First-principles data

RbNaHo2O4 (space group P-6m2) was studied in r2SCAN, where its V/N equals 15 Å³/atom.
The (001) face of ScTi5N3 (space group C2/m) was studied in r2SCAN, where its specific surface energy equals 2.0 J m⁻².
Within r2SCAN, lithium aluminium oxide (space group I-42d) is found to have a shear modulus of elasticity of 60 GPa and a modulus of elasticity in tension of 150 GPa.
Ru4Ga3Ge4 (space group P-4c2) was studied in r2SCAN (remark: the magnetic order is undecided), where its highest magnetic moment on any atom equals 0.15 μB, its Js equals 0.02 T and its Fermi-level spin polarization magnitude equals 6 %.
Pd3Au7 (space group Cm) was studied in r2SCAN, where its heat of formation equals -0.1 eV per atom.
Within HSE06, Cs2Rb2(BF4)2Te (space group R-3m) is found to have a calculated band-gap energy of 3.2 eV.
Within r2SCAN, Sc6Rh8Pb3 (space group P3m1) is found to have a heat of formation of -0.8 eV per atom.
BiZr3N2 (space group P63/mmc) was studied in r2SCAN, where its ρ_calc equals 8.86 g/cm³, its energy relative to the most stable decomposition products equals 159 meV/atom, its atomization energy per atom equals 6.12 eV per atom and its DOS at the Fermi level equals 0.38 per eV per atom.
wurtzite magnesium telluride (space group P63mc) was studied in r²SCAN+rVV10, where its compression modulus equals 38 GPa.
VRu4Ge3 (space group Im-3m) was studied in r2SCAN, where its magnetic moment per atom equals 0.1 μB/atom.
Within r2SCAN, Mg2Ti3N2 (space group R-3m) is found to have a magnetic moment per atom of 0.0 μB/atom.
Within r²SCAN+rVV10, a neutral Te vacancy defect in CdMn3Te4 (space group P-43m) is found to have a change in net magnetic moment per vacancy of 0.00 μB.